First-principles data

According to r²SCAN+rVV10, the etch step (*Si)SiH3 + HF(g) + H2O(g) → *SiH + H2O(g) + SiH3F(g) (HF breaking the last Si-Si back bond, with H2O as the proton's relay) on Si(111), with one H on each top Si atom (1.15 nm² cell) (remark: its k-points omit Γ, so the gap may be too wide) has a position of the slab's highest filled level prior to reaction, with the vacuum level set to zero of -5.05 eV, a position of the slab's lowest empty level prior to reaction, with the vacuum level set to zero of -3.62 eV and a vacuum-aligned highest occupied level of the product slab, free of gaseous products of -5.05 eV.
According to r²SCAN+rVV10, an inhibitor layer of aniline (bound by aniline + F* → C6H6N* + HF) on amorphous SiO$_{2}$ bearing 4.1 fluorine atoms per square nanometer (1.45 nm² cell, 0.7 molecules per nm²) (remark: one edge is a state of the slab's back; one patch of a glass that a learned potential made; the slab has a lower form; this layer may not form) has a top of the occupied states of the slab on the absolute (vacuum) energy scale of -5.73 eV and a lowest unoccupied state of the slab, referenced to vacuum of -2.24 eV.